Calculated properties

Q: What does r2SCAN+rVV10 give for I4/mmm WSi2(001) on Fddd Sc2S3(001)?
A: The shortest distance across is 2.26 Å and the interface dipole is 0.25 eV.

Task: estimate the r2SCAN+rVV10 result for an Im-3m W(110)/Fm-3m Ir(110) junction.
Answer: work of separation 6.14 J/m², shortest distance across 2.53 Å and contact potential -0.05 eV